Simulation summary

NbMo2SSe5, neutral sulfur antisite on the selenium site (site 2 of 5) in a sheet, 27-atom cell by r²SCAN => DOS near EF (about ±0.4 eV) 0.341 states/eV per atom